| Crystal | Space group | Theory | Minimum waveguide pitch (two guides, λ = 450 nm) [nm] |
|---|---|---|---|
| hexagonal Be₂AlPSe₂ | P6₃mc | MPB, on r²SCAN with the gap of HSE06 | 469 |